Crystal & System & Theory & Remark & Net s spin on the atom (in its PAW sphere) [electrons] & Net p spin on the atom (in its PAW sphere) [electrons] \\
\hline
a-InGaZnO4 at a low density of 5.53 g/cm³ & O atom (neighbours Ga at 1.92 Å (which has 4 O), Zn at 1.97 Å (4 O), Zn at 2.04 Å (3 O), In at 2.17 Å (5 O); 3.02 Å from the defect) at an O vacancy with one H 2.6 Å away (charge 0; as H on metal; the missing O was bonded to 1 Ga and 3 Zn; the metals nearest to the vacant site are Ga at 2.0 Å, Zn at 2.3 Å, Zn at 2.6 Å, Zn at 2.8 Å and Zn at 3.3 Å) & LAK on r²SCAN geometries & a learned potential made the glass; the structure isn't a minimum in HSE06; it may ionize in a larger cell; this form is never the stable one in HSE06 & 0.009 & 0.038 \\